Calculations on a neutral S vacancy (site 2 of 4) in Cd3Zn2S4Se in Cm (30-atom cell, from the pure elements) with DFT-PBE yield a defect formation energy of 2.89 eV.
Calculations on a V_S× center (site 3 of 3) in trigonal ordered CdS0.5Se0.5 in P3m1 (supercell size: 36 atoms, reference: pure elements) with DFT-PBEsol yield a defect formation energy of 2.72 eV.
Calculations on a V_C× center in trigonal TaNbC in P3m1 (supercell size: 27 atoms, reference: pure elements) with DFT (r2SCAN) yield a defect formation energy of 3.21 eV.
With DFT-PBE, we obtain for a V_Te× center in hexagonal WSTe in P-6m2 (supercell size: 24 atoms, reference: pure elements) (remark: doubtful: it includes the strain energy of another functional's geometry) a defect formation energy of 0.99 eV.
Calculations on a neutral O vacancy in ilmenite CdSnO3 in R-3 (30-atom cell, from the pure elements) with DFT (LDA) (remark: doubtful: it includes the strain energy of another functional's geometry) yield a defect formation energy of 4.10 eV.
Calculations on a V_Si× center in orthorhombic LiSi2N3 in Cmc21 (supercell size: 36 atoms, reference: pure elements) with r2SCAN+D4 (remark: doubtful: it includes the strain energy of another functional's geometry) yield a defect formation energy of 11.71 eV.
Calculations on a V_Se× center (site 3 of 3) in trigonal ordered GaSe0.75S0.25 in P3m1 (supercell size: 32 atoms, reference: pure elements) with SevenNet-0+D3(BJ) (machine-learned potential) yield a defect formation energy of 2.30 eV.
With DFT-PBEsol, we obtain for a V_C× center (site 2 of 3) in orthorhombic HfTaNbC3 in Imm2 (supercell size: 30 atoms, reference: pure elements) a defect formation energy of 0.77 eV.
Calculations on a N_i× center in gallium nitride (GaN) (Ga-rich limit, 36-atom supercell) with PET-OMat-S (machine-learned potential) yield a defect formation energy of 5.34 eV.
Calculations on a V_N× center (next to 1 Ge and 2 Zr) in rhombohedral Zr3Ge3N8 in R3 (supercell size: 28 atoms, reference: pure elements) with DFT-PBE yield a defect formation energy of 2.17 eV.
With DFT-PBEsol, we obtain for a H_i× center in monoclinic ordered Si0.5Ge0.5 in Cm (Ge-rich limit, 32-atom supercell) a defect formation energy of 1.43 eV.
With PET-OMAD-S (machine-learned potential), we obtain for a neutral W vacancy in tetragonal WSi2 in I4/mmm (27-atom cell, Si-rich) a defect formation energy of 2.09 eV.